With HSE06, we obtain for rhombohedral I6Na2Te (#148) a calculated 1L band gap of 2.93 eV. With r²SCAN+rVV10, we obtain for monoclinic FeNb3S2Se8 (#6) a calculated 1L band gap of 0.00 eV. Calculations on SrMgAsI (R-3m) with HSE06 yield a calculated 1L band gap of 2.45 eV. Calculations on monoclinic SSe2Zr (#11) with HSE06 yield a calculated 1L band gap of 1.36 eV. With r²SCAN+rVV10, we obtain for monoclinic CrSe4U (#10) a calculated 1L band gap of 0.82 eV, a calculated monolayer minimum same-spin direct bandgap of 0.82 eV and a calculated E_g (monolayer, with SOC) of 0.57 eV. Calculations on monoclinic AuS (#12) with HSE06 yield a calculated 1L band gap of 2.14 eV. Calculations on trigonal AgLuP2S6 (#163) with HSE06 yield a calculated 1L band gap of 3.40 eV. Calculations on monoclinic Sn2Te5 (#12) with r²SCAN+rVV10 yield a calculated 1L band gap of 1.13 eV and a calculated E_g (monolayer, with SOC) of 1.06 eV. Calculations on monoclinic B2O6Pu (#5) with HSE06 yield a calculated 1L band gap of 3.60 eV. Calculations on ScIBr2 (C2/m) with HSE06 yield a calculated 1L band gap of 3.79 eV. With HSE06, we obtain for SbS2 (C2/m) a calculated 1L band gap of 2.15 eV. Calculations on trigonal At2Ca (#164) with HSE06 yield a calculated 1L band gap of 4.42 eV. With HSE06, we obtain for rhombohedral Br8Pb3Sn (#166) a calculated 1L band gap of 3.06 eV. With HSE06, we obtain for triclinic Co5MgNiO12 (#1) a calculated 1L band gap of 2.52 eV. With HSE06, we obtain for Pb2SeI2 (R-3m) a calculated 1L band gap of 2.15 eV. With HSE06, we obtain for orthorhombic OSn (#57) a calculated 1L band gap of 2.96 eV.